wurtzite BeO in P63mc, H interstitial defect paired with a F-on-O substitution, charge state 0
functional: r2SCAN
remark: such values missed their lab check, which had only other elements
ΔE_B(Be 1s) relative to the perfect crystal (initial state, mean of 2 atoms 1.6 Å from the defect centre): -0.06 eV
initial-state Be 1s BE shift vs. pristine bulk (one atom at 2.1 Å from the defect center, lower-valued of 2 distinct environments there): 0.18 eV
initial-state Be 1s core-level shift (CLS, binding-energy scale) from pristine bulk for one atom in the shell 2.1 Å from the defect center, higher in value of the shell's 2 site classes: 0.26 eV
initial-state Be 1s core-level binding energy shift relative to the pristine crystal for an atom 2.5 Å from the defect center: 0.30 eV
initial-state Be 1s core-level binding energy shift relative to the pristine crystal for an atom 2.8 Å from the defect center: 0.15 eV
ΔE_B(Be 1s) relative to the perfect crystal (initial state, mean of 2 atoms 3.7 Å from the defect centre): -0.19 eV